First-principles data

Within GGA-PBEsol, the orthorhombic Co5 Ga1 Mn6 (010) surface (space group Cmmm) (t_film = 6.0 Å) is found to have a net magnetic moment μ of 1.91 μB per atom.
Within r²SCAN, the rhombohedral Cl6 Cs1 Re1 (11-20) surface (space group R-3) (t_film = 4.7 Å) is found to have a net magnetic moment μ of 0.25 μB per atom.